Calculated properties

Task: estimate the LAK ΔSCF on r²SCAN geometries result for a Ga atom (neighbours O at 1.79, 1.82, 1.88 and 1.90 Å; nearest metal In at 2.96 Å; 3.01 Å from the defect) at interstitial H (charge +1; as a hydroxyl; nearest metals In at 2.6 Å, Ga at 2.6 Å, In at 3.0 Å, Ga at 3.0 Å and Zn at 3.5 Å) in amorphous InGaZnO4 of low density (5.53 g/cm³) (remark: not checked against measurements; a learned potential made the glass; includes a lasting rearrangement of the glass; without the cell's charged background, about 0.2 eV higher per unit of positive charge).
Answer: Ga 2p binding energy relative to the average for gallium in the defect-free film -0.10 eV